Calculated properties

Compound & Symmetry & Case & Theory & Remark & Result \\
\hline
O5PTa & #129 & - & DFT (PBEsol) & - & calculated smallest direct gap 4.263 eV \\
Bi2Ge3SeTe5 & #160 & - & rVV10 & without LO-TO splitting & highest optical phonon frequency at Γ 180 cm-1 \\
Mg4O5Zn & #71 & -1% equibiaxial strain in (010) & rigid-ion Morse (force field) & - & average volume per atom 9.3 A^3/atom \\
F6SnZn & #148 & +3% equibiaxial strain in (0001) & DD-RSH-CAM & - & calculated smallest direct gap 10.79 eV \\
CdZnSi2Sb4 & I-4 & - & hybrid DFT (HSE06) & - & conduction-band effective mass 0.07 m₀ \\
Cs3Na2RbSb2 & #156 & - & DFT (r2SCAN) & - & average volume per atom 44.9 A^3/atom \\
In4AlPSb4 & R3m & - & BLYP & doubtful: it includes the strain energy of another functional's geometry & enthalpy of formation -0.20 eV per atom \\
F4MgRbTl & #107 & - & DFT (PBEsol) & - & wavenumber of the lowest-lying optical phonon at the Brillouin zone centre (negative if imaginary) 49.68 cm-1; ε_∞ (isotropic average) 2.784; n_∞ (orientational average) 1.669; n_e − n_o -0.060 \\
Al4P3Sb & #38 & -2.4% strain applied along the [100] axis & B3PW91 & - & calculated smallest direct gap 1.356 eV \\
CsCN & Pmmn & - & revPBE0 & - & calculated smallest direct gap 7.733 eV \\
CsLiNaP & #160 & - & PET-OMAD-S+D3(BJ) (machine-learned potential) & without LO-TO splitting & highest optical phonon frequency at Γ 357 cm-1 \\
CaRuZn2 & #123 & - & PET-OMAD-S (machine-learned potential) & - & elastic stiffness constant C44 59.09 GPa; ν_H 0.273 \\